First-principles data

PbCuAsO₄ (space group #2), temperature: 600, bands: hse06, doping: 19 by Boltzmann transport at a constant relaxation time (r2SCAN's bands fitted to HSE06's, with spin-orbit coupling) -> S (p = 10¹⁹ cm⁻³, T = 600 K, constant τ) 551 uV/K, hole inertial (conductivity) effective mass at 600 K for p = 10¹⁹ cm⁻³ 6.93 m_e, complexity factor at 600 K under 10¹⁹ cm⁻³ hole doping 0.4, peak thermoelectric power factor (PF) for holes at 600 K with a constant relaxation time of 10 fs 8.7 μW/(cm K²), maximum p-type power factor along the best axis at 600 K (τ = 10 fs) 16.6 μW/(cm K²), p-type power factor anisotropy at 600 K (best-axis peak over worst-axis value at the same doping) 6.1
2H-tin disulfide, temperature: 600, bands: hse06, doping: 19 by Boltzmann transport at a constant relaxation time (r2SCAN's bands fitted to HSE06's, with spin-orbit coupling) -> S (p = 10¹⁹ cm⁻³, T = 600 K, constant τ) 492 uV/K, hole inertial (conductivity) effective mass at 600 K for p = 10¹⁹ cm⁻³ 1.01 m_e, complexity factor at 600 K under 10¹⁹ cm⁻³ hole doping 3.4, peak thermoelectric power factor (PF) for holes at 600 K with a constant relaxation time of 10 fs 42.8 μW/(cm K²), maximum p-type power factor along the best axis at 600 K (τ = 10 fs) 57.0 μW/(cm K²), p-type power factor anisotropy at 600 K (best-axis peak over worst-axis value at the same doping) 2.2
LaGaSe₂ (space group #6), temperature: 600, bands: hse06, doping: 19 by Boltzmann transport at a constant relaxation time (r2SCAN's bands fitted to HSE06's, with spin-orbit coupling) -> S (p = 10¹⁹ cm⁻³, T = 600 K, constant τ) 312 uV/K, hole inertial (conductivity) effective mass at 600 K for p = 10¹⁹ cm⁻³ 0.42 m_e, complexity factor at 600 K under 10¹⁹ cm⁻³ hole doping 1.5, peak thermoelectric power factor (PF) for holes at 600 K with a constant relaxation time of 10 fs 19.5 μW/(cm K²), maximum p-type power factor along the best axis at 600 K (τ = 10 fs) 28.5 μW/(cm K²), p-type power factor anisotropy at 600 K (best-axis peak over worst-axis value at the same doping) 2.6
chalcostibite copper antimony disulfide (space group #62), temperature: 600, bands: hse06, doping: 19 by Boltzmann transport at a constant relaxation time (r2SCAN's bands fitted to HSE06's, with spin-orbit coupling) -> S (p = 10¹⁹ cm⁻³, T = 600 K, constant τ) 532 uV/K, hole inertial (conductivity) effective mass at 600 K for p = 10¹⁹ cm⁻³ 1.92 m_e, complexity factor at 600 K under 10¹⁹ cm⁻³ hole doping 2.1, peak thermoelectric power factor (PF) for holes at 600 K with a constant relaxation time of 10 fs 36.1 μW/(cm K²), maximum p-type power factor along the best axis at 600 K (τ = 10 fs) 67.0 μW/(cm K²), p-type power factor anisotropy at 600 K (best-axis peak over worst-axis value at the same doping) 3.6
Th2Se5 (space group Pbcn), temperature: 600, bands: hse06, doping: 19 by Boltzmann transport at a constant relaxation time (r2SCAN's bands fitted to HSE06's, with spin-orbit coupling) -> S (p = 10¹⁹ cm⁻³, T = 600 K, constant τ) 502 uV/K, hole inertial (conductivity) effective mass at 600 K for p = 10¹⁹ cm⁻³ 0.20 m_e, complexity factor at 600 K under 10¹⁹ cm⁻³ hole doping 42.2, peak thermoelectric power factor (PF) for holes at 600 K with a constant relaxation time of 10 fs 187.0 μW/(cm K²), maximum p-type power factor along the best axis at 600 K (τ = 10 fs) 280.8 μW/(cm K²), p-type power factor anisotropy at 600 K (best-axis peak over worst-axis value at the same doping) 190.4